Simulation summary

| crystal | space group | system | method | remark | result |
|---|---|---|---|---|---|
| Ga3AlSb2As2 | P-4m2 | Zn substituting for Al, 1 in 4 | PBE+D3 | doubtful: it includes the strain energy of another functional's geometry | substitution energy 0.36 eV |
| monoclinic Al$_{6}$As$_{3}$Sb$_{2}$P | Cm, No. 8 | - | PBE | - | hole mass (harmonic mean over directions) 0.241 m_e |